crystal  symmetry  theory  calculated band gap [eV]
TlSbTe₂  R3̄m  HSE06+D3  0.19